DFT results

* trigonal Ba3Hf2MoO9 (P-3m1): BLYP DOS near EF (about ±0.4 eV) 0.217 states/eV per atom, spin polarization P close to the Fermi level 71.68 %, max. atomic spin moment ms 1.387 μ_B
* tetragonal RbCuFCl2 (I4/mcm), S on the F site (S_F), site fraction 1/6: GGA-PBEsol DOS near EF (about ±0.4 eV) 0.316 states/eV per atom
* cubic TiW7 (Im-3m): optB88-vdW DOS near EF (about ±0.4 eV) 0.451 states/eV per atom
* TiAu4 (C2/m), Co substituting for Ti, 1 in 6: HSE03 DOS near EF (about ±0.4 eV) 0.281 states/eV per atom, spin polarization P close to the Fermi level 1.25 %, net spin magnetic moment per cell 3.748 μ_B, max. atomic spin moment ms 2.592 μ_B
* cubic TaFe4Zn (F-43m), neutral Ta vacancy defect (v_Ta), 24-atom simulation cell: r²SCAN DOS near EF (about ±0.4 eV) 0.667 states/eV per atom, spin polarization P close to the Fermi level -20.40 %, net spin magnetic moment per cell 32.84 μ_B, max. atomic spin moment ms 2.410 μ_B
* orthorhombic Sc3Mn2PdGe3 (Amm2): GGA-PBEsol (remark: not the ground state) DOS near EF (about ±0.4 eV) 0.726 states/eV per atom, spin polarization P close to the Fermi level -25.26 %, max. atomic spin moment ms 2.207 μ_B
* tetragonal Ta8Pt (I4/mmm), neutral H interstitial (H_i), 27-atom simulation cell: r²SCAN+SOC DOS near EF (about ±0.4 eV) 0.742 states/eV per atom
* orthorhombic TiMo2Ge6 (C222), neutral Ge vacancy defect (v_Ge) (next to 5 Ge, 2 Mo and 3 Ti), 36-atom simulation cell: optB88-vdW DOS near EF (about ±0.4 eV) 0.435 states/eV per atom
* monoclinic Co5Pt7 (Cm), Ir on the Co site (Ir_Co) (site 4 of 5), site fraction 1/15: r²SCAN+rVV10 DOS near EF (about ±0.4 eV) 0.826 states/eV per atom, spin polarization P close to the Fermi level -40.57 %, net spin magnetic moment per cell 36.24 μ_B, max. atomic spin moment ms 2.271 μ_B
* hexagonal Pd5AgSn3 (P63/mcm): r²SCAN+rVV10 DOS near EF (about ±0.4 eV) 0.319 states/eV per atom
* cubic Sr3AlO (Pm-3m): GGA-PBEsol DOS near EF (about ±0.4 eV) 0.704 states/eV per atom, Voigt–Reuss–Hill shear modulus 22.08 GPa, Hill-averaged Young's modulus 56.56 GPa, single-crystal elastic constant C11 59.12 GPa, single-crystal elastic constant C12 34.94 GPa, single-crystal elastic constant C44 33.03 GPa
* AuCu7Sn8 (P2/m), As substituting for Sn (site 3 of 3), 1 in 16: SOGGA DOS near EF (about ±0.4 eV) 0.342 states/eV per atom
* YAgCu (I4mm), Sc substituting for Y, 1 in 9: GGA-PBEsol DOS near EF (about ±0.4 eV) 0.411 states/eV per atom
* tetragonal MgAu5Al (P4/mmm): rev-vdW-DF2 DOS near EF (about ±0.4 eV) 0.287 states/eV per atom
* cubic VCo3 (Pm-3m): r²SCAN+SOC DOS near EF (about ±0.4 eV) 0.817 states/eV per atom
* orthorhombic Sn7Ge2Si5 (Imm2), As on the Sn site (As_Sn) (site 6 of 7), site fraction 1/14: HSE06 DOS near EF (about ±0.4 eV) 0.172 states/eV per atom
* hexagonal SrZn3Ga2 (P6/mmm): optPBE-vdW DOS near EF (about ±0.4 eV) 0.341 states/eV per atom
* tetragonal Ru2RhAl3 (P4/mmm), neutral Ru vacancy defect (v_Ru), 24-atom simulation cell: r²SCAN DOS near EF (about ±0.4 eV) 0.472 states/eV per atom
* tetragonal Ta4Mo5 (I4/mmm), Zr on the Ta site (Zr_Ta), site fraction 1/12: HISS DOS near EF (about ±0.4 eV) 0.566 states/eV per atom
* BaLaAl2Ge2 (P-3m1): r²SCAN DOS near EF (about ±0.4 eV) 0.428 states/eV per atom
* cubic Cr3Si (Pm-3n), Pt on the Si site (Pt_Si), site fraction 1/8: HSE06 DOS near EF (about ±0.4 eV) 0.511 states/eV per atom
* Ta2Mo (P-3m1), neutral Mo vacancy, 36-atom cell: GGA-PBEsol DOS near EF (about ±0.4 eV) 1.012 states/eV per atom
* tetragonal Ba2IrPtGe (P4/nmm), neutral Ir vacancy defect (v_Ir), 30-atom simulation cell: HSEsol DOS near EF (about ±0.4 eV) 0.338 states/eV per atom
* tetragonal ordered Mg1.5Zn0.5Au (P4/mmm): optB88-vdW DOS near EF (about ±0.4 eV) 0.273 states/eV per atom